First-principles data

compound	system	method	remark	result
clean W(110)	reaction SiH3(NSi2H6) → SiH3* + NSi2H6* at a full inhibitor layer of butanethiol (bound by BuSH → C4H9S* + ½ H2; 6.1 per nm²), less one molecule per cell,, cell footprint 1.48 nm²	r2SCAN+rVV10	other bonds change too; the inhibitors move aside, over an unknown barrier; the reference layer relaxed to a lower form	reacting Si-N distance at the transition state 2.32 Å; reacting Si-W distance at the transition state 2.53 Å; reacting N-W distance at the transition state 2.26 Å
bare a-HfO$_{2}$	reaction O-[C3H9Si]* + Hf(NMe2)4 → O-Hf(NMe2)3* + [C3H9Si]NMe2 (Hf(NMe2)4 = tetrakis(dimethylamido)hafnium) at a full inhibitor layer of (dimethylamino)trimethylsilane (bound by SiMe3(NMe2) → SiC3H9* + C2H6N*; 0.8 per nm²), cell footprint 1.19 nm²	r2SCAN+rVV10	one patch of a glass that a learned potential made	reacting Si-N distance at the transition state 1.88 Å; reacting Hf-O distance at the transition state 2.35 Å; reacting Si-O distance at the transition state 2.11 Å; reacting Hf-N distance at the transition state 2.49 Å
bare Mo(110)	reaction [C6H6N]* + Si(OH)(OtBu)3 → OH* + [C6H6N]Si(OtBu)3* (Si(OH)(OtBu)3 = tris(tert-butoxy)(hydroxy)silane) at a full inhibitor layer of aniline (bound by aniline → C6H6N* + ½ H2; 2.6 per nm²), less one molecule per cell,, 1.54 nm² cell	r2SCAN+rVV10	-	reacting Si-N distance at the transition state 1.88 Å; reacting Si-O distance at the transition state 2.10 Å; reacting O-Mo distance at the transition state 2.11 Å
bare Cu(111)	reaction [C6H6N]* + Si(NCO)4 → NCO* + [C6H6N]Si(NCO)3 at a full inhibitor layer of aniline (bound by aniline → C6H6N* + ½ H2; 5.4 per nm²), 1.48 nm² cell	r2SCAN+rVV10	a surface atom is drawn up, over an unknown barrier; an unconfirmed saddle	shorter reacting Si-N distance at the transition state 1.73 Å; longer of the two reacting Si-N distances at the TS 2.68 Å; shorter reacting N-Cu distance at the transition state 1.93 Å; longer of the two reacting N-Cu distances at the TS 2.17 Å